Computed values

La4C3 in I-43d by HSE => computed band gap 0.7 eV
GaMg2AgTe4 in I-42m by HSEsol+SOC => computed band gap 1.8 eV
InLiTe2 in P-3m1, +1.5% [11-20] uniaxial strain by SOGGA11-X => computed band gap 2.2 eV [observed: unstrained InLiTe2 (chalcopyrite, I-42d): band gap 1.46 eV]
GaTiSi in Cmcm, +1.6% strain along [010], no Poisson relaxation by HSE => computed band gap 0.0 eV
Zn4HgMg3Te8 in P3m1 by PBE0-1/3 => computed band gap 2.6 eV
Sc8Zr2ZnHg in I4/mmm, +1% uniaxial strain along [110] by HSE => computed band gap 0.0 eV
GaAlRu2 in P4/mmm by revTPSS => computed band gap 0.0 eV
PtS2 in R-3m, -1.2% biaxial strain in the (0001) plane by GW (G0W0@PBE) => computed band gap 1.2 eV [observed: unstrained PtS2 (P-3m1): band gap 0.95 eV (layer-type structure)]
Mo2WTa2 in I4mm by PBEsol+DMFT => computed band gap 0.0 eV
Ge2C3 in C2/m, on the lattice of Si2C3 by HSE (remark: doubtful: two programs disagree under PBEsol) => computed band gap 1.2 eV
Zn5S2SeTe2 in R3m, +1.5% uniaxial strain along [1-100] by r2SCAN+SOC => computed band gap 0.5 eV
Al3Ga2PSb4 in R3m by HSE => computed band gap 0.7 eV